DFT results

Formula  Space group  Case  Method  Result  experimental value
hexagonal Hf₂GaN  P6₃/mmc, #194  -  DFT-r2SCAN  bulk modulus K 172 GPa  -
rhombohedral ScGa₃O₆  R-3, #148  -  DFT-HSE06  computed energy band gap 5.20 eV  -
tetragonal RhZnAl₂  I4/mmm, #139  -  DFT-r2SCAN  atomic volume 13.8 Å³/atom  -
triclinic Ba₂CeBiO₆(01-1) slab  P-1, #2  on: anion  DFT-r2SCAN  energy of adsorption Ead of H bound to an anion -1.24 eV  -
Sc3RuCl4  I4/m  (130) surface  r2SCAN+rVV10  surface energy per unit area 0.19 J/m²  -
rhombohedral Hf₂C(0001) slab  R-3m, #166  -  DFT-r2SCAN  workfunction 4.62 eV  -
hexagonal BaPd₇  P6₃/mmc, #194  -  a learned potential, on a structure that the potential relaxed and DFT didn't  volume of the MLFF-optimized structure without DFT optimization 16.61 Å³/atom; MLIP formation energy (MLIP-relaxed structure, no DFT relaxation) -0.083 eV per atom; MLP-predicted formation energy with respect to competing phases for a structure relaxed by the MLP only, without DFT 183 meV atom⁻¹  -
triclinic sodium orthovanadate  P-1, #2  -  DFT-r2SCAN  formation enthalpy -2.35 eV per atom  Na3VO4 (phase not stated): formation enthalpy = -2.28 eV/atom (298 K)